{"formula": "InBi", "case": "(100) film, about 7 Å thick, with Sb for the outermost Bi", "xc": "DFT (PBEsol)", "workfunction [eV]": 4.2}
{"formula": "Ti2NiSn(100) surface", "sg": "Ama2", "case": "6.8 Å film", "xc": "r2SCAN meta-GGA", "workfunction [eV]": 4.2}